Simulation summary

bare (001) surface of monoclinic HfO₂, C atom (bonded to 2 H, C and Al, and to Hf of the surface) of intact adsorbed AlEt3, θ = 0.95 nm⁻²
functional: r2SCAN on r2SCAN+rVV10 geometries
remark: the surface is metastable, as it has a lower form; at best metastable, as a reacted form is lower
Bader charge of C (ground state): -0.73 e
Bader charge of C (with the core hole, counting its charge): -1.37 e
adsorbate's gain of Bader electrons with the core hole (which overstates the charge transfer): 0.21